First-principles data

Mg(OH) + F⁻ channel of DEA to gaseous MgF(OH); ωB97M-V//ωB97X-D3(BJ) (remark: not checked against measurements); E_th (thermochemical, 0 K): 2.73 eV
gas-phase reaction SbH3 + HF → SbH2F + H2; PBE0-D3(BJ); imaginary frequency of the transition state (absolute value): 1228 cm^-1; F-H distance of the breaking bond at the TS: 1.221 Å; Sb-H distance of the breaking bond at the TS: 2.038 Å; H-H distance of the forming bond at the TS: 0.957 Å; Sb···F separation in the TS structure for the nascent bond: 2.228 Å
4H-CSi, Y_C center, 4H polytype, C k site, charge state +3, off-site Y resembling an interstitial-vacancy pair, free-carrier scattering neglected, defect concentration 1×10²⁰ cm⁻³, directionally averaged; PBEsol (partly with r²SCAN force constants) + T-matrix and Boltzmann transport (remark: the same calculation in r2SCAN missed its lab check on dopants that give free carriers; the defect's scattering is probably a little low; from a small supercell, whose images affect the defect strongly; sensitive to a small gap between the defect's levels); lattice thermal conductivity suppression (1 − κ_L/κ_L,0) at room temperature: 73 %; extra thermal resistivity at room temperature: 6.5 m K/kW
H_i near the Al₂O₃/GaN(0001) interface, a-Al₂O₃ on Ga-face GaN(0001), interface 1, 5.1 Å into the a-Al₂O₃, 1 O neighbours for q = +1, 1 Al for q = -1; TASK (remark: one site in one model; a metastable level in HSE06; the H stays a proton, with its electrons on the stack's own atoms; the same calculation in HSE06 missed its lab check); ε(0/-1) − E_VBM, GaN: 0.58 eV
the aqueous cleavage of the Si-O bond of SiH-O at a corner of the cage Si4O6, whose other corners bear H (a cluster model of hydrogen silsesquioxane) by HF, 3 further explicit waters, etchant at 1 mol/L, associative path; ωB97M-V/C-PCM//B3LYP-D4 (remark: this method missed its lab check; in ωB97M-V/SMD it lies below a neighboring minimum, so is no barrier from that side); G(TS2) − ΣG(isolated reactants) for Si–O bond breaking with 2 H transfers at 25 °C: 28.6 kJ mol⁻¹
amorphous SiO2, one NH3 molecule, at one cell's bottleneck, in a ring of 9 Si and 9 O atoms, centred 1.99 Å from the nearest atom of the undisturbed glass, closest contact H to O 2.14 Å; rev-vdW-DF2 on r²SCAN+rVV10 geometries (remark: not checked against measurements; a learned potential made the glass; a lower path may be missing); permeation barrier (highest point on the lowest-barrier path through the glass, relative to the free gas): 0.17 eV; percolation barrier for diffusion through the glass, measured from the deepest site: 0.76 eV
cubic W (Im3̄m, no. 229), W-site Ga impurity at the screw dislocation (b = 1/2⟨111⟩), b = 1/2⟨111⟩, line direction ⟨111⟩, defect spacing of 8.2 Å along the line; DFT-PBEsol; shortest interatomic distance to Ga in the bulk crystal: 2.75 Å; q_Löwdin(Ga), bulk: -0.79 e
polar Pca2₁ Hf₀.₅Zr₀.₅O₂ containing Y on 12.5% of cation sites together with compensating O-site vacancies on 3.12% of O sites, (111) film, -2% biaxial strain, one Hf₁₄Zr₁₄Y₄O₆₂ SQS; DFT-r2SCAN (remark: not checked against measurements); a lattice parameter: 5.222 Å; b-axis lattice parameter: 5.065 Å; c-axis length: 5.125 Å
pair of neutral As and Ba atoms in vacuum, lowest-lying state found, measured from the free-atom dissociation limit; scalar-relativistic PBE0 (remark: not checked against measurements); pair potential V(r) at r = 0.7 Å: 885.3 eV; pair potential V(r) at r = 0.8 Å: 535.8 eV; pair potential V(r) at r = 0.9 Å: 334.7 eV; pair potential V(r) at r = 1 Å: 218.4 eV; pair potential V(r) at r = 1.1 Å: 147.0 eV; pair potential V(r) at r = 1.2 Å: 100.2 eV
clean Cu(111) surface, reaction [C4H10N]* + Ru(EtCp)2 → EtCp* + [C4H10N]Ru(EtCp) (Ru(EtCp)2 = bis(ethylcyclopentadienyl)ruthenium) at a full inhibitor layer of butylamine (bound by BuNH2 → C4H10N* + ½ H2; 6.1 per nm²), simulation cell cross-section 1.48 nm²; rev-vdW-DF2//r²SCAN+rVV10 (remark: not checked against measurements; a surface atom is drawn up, over an unknown barrier; an inhibitor lifts off the surface, over an unknown barrier; from a constrained structure, not a true saddle); transition-state energy referenced to the reactants at infinite separation: 5.28 eV; activation barrier from the adsorbed state: 5.65 eV
HCOOH(ads) → COOH(ads) + H(ads) on the Rh(211) surface; optB88-vdW//rev-vdW-DF2 (remark: not checked against measurements); energy change of the surface reaction, each species adsorbed on its own: -0.51 eV
amorphous In-Ga oxide (In:Ga = 3:1), O atom (bonded to 2 In and 1 Ga; 3.29 Å from the defect) at an O vacancy (charge 0; the missing O was bonded to 1 In and 2 Ga; nearest metals Ga at 2.0 Å, In at 2.0 Å, Ga at 2.7 Å, Ga at 3.2 Å and In at 3.5 Å); HSE06 on r²SCAN geometries (remark: such values missed their lab check; a learned potential made the glass); C_Q(¹⁷O): 6.43 MHz
amorphous Si3N4 with 4.3 NH2 and 4.3 NH per nm², (1-ethyl-1,4-cyclohexadiene)(ethylbenzene)ruthenium adsorbed on a full inhibitor layer of acetic acid (bound by AcOH + NH2* → C2H3O2* + NH3; 4.3 per nm²), 1.16 nm² cell; r²SCAN+rVV10 (remark: crowded by its periodic images; one patch of a glass that a learned potential made; the slab has a lower form); min. d(H···H) between adsorbate and inhibitor: 2.13 Å; precursor Ru height above the top non-hydrogen atom of the undisturbed layer: 1.7 Å; net Bader charge on the adsorbed molecule: 0.02 e
monoclinic HfO2(010) between TiN(001) electrodes with 3.7 more O per nm², added Al atom (bonded to 1 O at 1.84 Å and 5 N at 2.03 to 2.28 Å; in the electrode's outer plane) at Al on Ti's site (in the electrode's outer plane) in a stack; DFT-r2SCAN (remark: one small model of the interface); Bader charge on Al in the ground state: 2.54 e
cubic GaP (F4̄3m, no. 216), coherent (111) twin boundary, rotation-type twin, normal tensile strain ε_⊥ = 3%, enthalpy at the fixed stress of that strain; DFT-r2SCAN (remark: not checked against measurements); fault energy per unit area: 14.2 mJ/m²
gaseous GaCl(OMe), name: chloro(methoxo)gallium; ωB97X-D3(BJ); net Hirshfeld charge on the Ga atom: 0.45 e; net Hirshfeld charge on the Cl atom: -0.22 e; total Hirshfeld charge of the OCH₃ ligand: -0.22 e; Ga Hirshfeld spin population: 0.69; Cl Hirshfeld spin population: 0.14; Hirshfeld ρ_spin(OCH₃): 0.16